First-principles data

Within SevenNet-l3i5+D3(BJ) (machine-learned potential), tetragonal SrNbNO2 in No. 108 (+1% uniaxial strain along [110], other dimensions held) is found to have a strain energy of 1.072 meV/atom and an axial stress under uniaxial loading (tensile positive) of 2.559 GPa.

Ta in Im-3m (+4.5% shear strain between [110] and [001]) was studied in PET-MAD-S 1.6 (machine-learned potential), where its strain energy equals 5.209 meV/atom and its tangential stress equals 2.174 GPa.

rhombohedral Ba2CuO2F in No. 166 (+1% biaxial strain in the (0001) plane) was studied in vdW-DF-cx, where its strain energy equals 0.819 meV/atom and its half-trace of the in-plane stress tensor (compression negative) equals 0.591 GPa.

Within PBEsol+D3, zinc blende BN (+2.4% uniaxial strain along [001]) is found to have a strain energy of 7.809 meV/atom and an axial stress under uniaxial loading (tensile positive) of 17.87 GPa.